Simulation summary

r2SCAN+rVV10 predicts that CsDyZnSe3 [Cmcm] has a mass density of 5.61 g/cm^3 and an energy above the convex hull of competing phases of -29 meV/atom. Experimentally, CsDyZnSe3 (Cmcm) has a density of 5.59 g/cm³ (orthorhombic, 153 K, X-ray density).